Computed values

## Heusler Pd2TiSn (211) (Fm-3m, No. 225)
r2SCAN results
E_vac − EF: 4.31 eV

## Ba8Zn7Pd(CO3)8F16 (P-6, No. 174), non-spin-polarized
r2SCAN results
atomic volume: 12.6 A^3/atom

## BaAl2Sb2O7 (R32), (10-14) surface
r2SCAN results
remark: perhaps lowered by a distortion
γ_surf: 0.90 J m⁻²

## Mg3TiO4 (211) (Pm-3m, No. 221)
r2SCAN results
γ_surf: 1.15 J m⁻²

## CaLa2S4 (I-42d, No. 122)
HSE06 results
theoretical minimum vertical gap between the valence and conduction bands: 3.10 eV
theoretical band gap including spin-orbit coupling: 3.03 eV
measured: CaLa2S4 (Th3P4 type, I-43d): band gap = 2.7 eV (powder)

## Be2SnSiAs4 (I-4, No. 82), chromium dopant on a silicon site
r2SCAN, against HSE06's band edges results
acceptor ionization energy ΔEA from the valence band edge: 0.74 eV
depth of the defect's deepest level from the nearer band edge: 0.57 eV
photon energy ħω_max at the maximum of the defect emission band: 0.56 eV
classical barrier for nonradiative carrier capture: 0.45 eV

## Cd2FeI6 (P-31m, No. 162)
r2SCAN+rVV10 results
largest site-resolved magnetic moment: 3.56 μB
magnetisation μ0M: 0.00 T

## Rb2InGe4As7 (Cm)
r2SCAN results
atomic volume: 28.5 A^3/atom

## Ti3VN (P2/m)
r2SCAN results
E_f: -0.81 eV atom⁻¹

## Rh2As (Pnma), (101) surface
r2SCAN results
γ_surf: 1.50 J m⁻²

## Fe8Ga (I4/mmm)
r2SCAN results
E_f: -0.04 eV atom⁻¹

## Tl2AsF5 (Cm, No. 8)
HSE06 results
theoretical minimum vertical gap between the valence and conduction bands: 4.73 eV
theoretical band gap including spin-orbit coupling: 4.51 eV

## Ga2GeTe (I-42d, No. 122), neutral vacancy on the tellurium sublattice
HSEsol results
net magnetic moment of the vacancy supercell relative to the pristine supercell: 0.00 μB

## Ba4RuO6 (R-3c), (11-20) surface
r2SCAN results
*NH3 adsorption energy ΔE from r2SCAN: -0.75 eV

## BeIn16Ge7Te32 (I-4, No. 82)
PBEsol results
atomic volume: 34.6 A^3/atom

## C40 VSi2 (P6_422, No. 181)
PBEsol results
E_f: -0.59 eV atom⁻¹
measured: formation enthalpy = -30 kcal/mol (298 K)